| Formula | System | Method | Remark | Energy relative to the polar orthorhombic Pca2_1 phase [meV per formula unit] |
|---|---|---|---|---|
| antipolar orthorhombic (Pbca) HfO2 with Al on 6.25% of the cation sites and compensating vacancies on 1.56% of the O sites | stress-free, one quasi-random Hf30Al2O63 cell | DFT-r2SCAN | not checked against measurements | 2.8 |
| Al-doped m-HfO₂ (space group P21/c), 6.25 cat.% Al, with 1.56% compensating and 1.56% uncompensated vacancies on the O sites | zero external stress, random alloy modelled by one Hf₃₀Al₂O₆₂ SQS | DFT-PBEsol | not checked against measurements | -39.1 |
| antipolar orthorhombic (Pbca) ZrO2 with Y on 6.25% of the cation sites, compensating vacancies on 1.56% of the O sites and uncompensated vacancies on 3.12% of the O sites | stress-free, one quasi-random Zr30Y2O61 cell | r2SCAN+rVV10 | not checked against measurements | -6.4 |
| tetragonal (P42/nmc) ZrO2 with Ti on 18.8% of the cation sites | stress-free, one quasi-random Zr26Ti6O64 cell | HSE06 on r2SCAN+rVV10 geometries | the same calculation in r2SCAN+rVV10 missed its lab check; the tetragonal cell is distorted, and is tetragonal only on average | -6.1 |